Simulation summary

free-standing (110) film of 3 cation layers cut from zinc blende (F-43m) GaN, orientation given in the axes of a 4.5 × 4.5 × 4.5 Å cell, both faces clean
functional: r²SCAN+rVV10
remark: not checked against measurements
mid-film cation–anion polar displacement (in-plane magnitude): 0.129 Å
magnitude of the cation off-centring relative to the anions, perpendicular to the surface, at the centre of the film: 0.000 Å

free-standing (100) slab of antipolar orthorhombic (Pbca) ZrO₂ with 7 cation layers, orientation given in the axes of a 10.1 × 5.3 × 5.1 Å cell, both faces clean
functional: r²SCAN+rVV10
remark: not checked against measurements
mid-film cation–anion polar displacement (in-plane magnitude): 0.026 Å
magnitude of the cation off-centring relative to the anions, perpendicular to the surface, at the centre of the film: 0.004 Å

a free-standing (211) film of 5 cation layers cut from antipolar orthorhombic (Pbca) HfO2, indexed on a 10.0 × 5.2 × 5.0 Å cell, at +3% biaxial strain, bare
functional: r²SCAN+rVV10
remark: not checked against measurements
mid-film cation–anion polar displacement (in-plane magnitude): 0.097 Å
magnitude of the cation off-centring relative to the anions, perpendicular to the surface, at the centre of the film: 0.019 Å

a free-standing (111) film of 2 cation layers cut from brookite (Pbca) TiO2, indexed on a 9.2 × 5.4 × 5.1 Å cell, bare
functional: r²SCAN+rVV10
remark: not checked against measurements
mid-film cation–anion polar displacement (in-plane magnitude): 0.043 Å
magnitude of the cation off-centring relative to the anions, perpendicular to the surface, at the centre of the film: 0.016 Å

isolated Al₂O₃(001) slab of 5 cation layers built from the θ phase (C2/m), orientation given in the axes of a 11.8 × 2.9 × 5.6 Å cell, both faces clean
functional: r²SCAN+rVV10
remark: not checked against measurements
mid-film cation–anion polar displacement (in-plane magnitude): 0.039 Å
magnitude of the cation off-centring relative to the anions, perpendicular to the surface, at the centre of the film: 0.003 Å

free-standing (110) film of 3 cation layers cut from zinc blende (F-43m) AlN, orientation given in the axes of a 4.4 × 4.4 × 4.4 Å cell, both faces clean
functional: r²SCAN+rVV10
remark: not checked against measurements
mid-film cation–anion polar displacement (in-plane magnitude): 0.106 Å
magnitude of the cation off-centring relative to the anions, perpendicular to the surface, at the centre of the film: 0.000 Å

free-standing (201) slab of antipolar orthorhombic (Pbca) Hf₀.₅Zr₀.₅O₂ with 5 cation layers, indices based on a 10.0 × 5.2 × 5.1 Å unit cell, layered Hf/Zr ordering, bare surfaces
functional: r²SCAN+rVV10
remark: not checked against measurements; it may have no barrier to the lower form; only metastable
mid-film cation–anion polar displacement (in-plane magnitude): 0.070 Å
magnitude of the cation off-centring relative to the anions, perpendicular to the surface, at the centre of the film: 0.012 Å